Computed values

Task: estimate the the study of a defect (r2SCAN, against HSE06's band edges) result for N on O's site in Bi4O4Se3 in Amm2.
Answer: defect formation enthalpy at mid-gap EF under the growth conditions most favourable to the defect 2.27 eV and defect formation energy at mid-gap on the lowest-energy site under the most favorable growth conditions 2.27 eV

Task: estimate the r²SCAN result for Zr₄RhCu in P4/mmm.
Answer: enthalpy of formation -0.4 eV atom⁻¹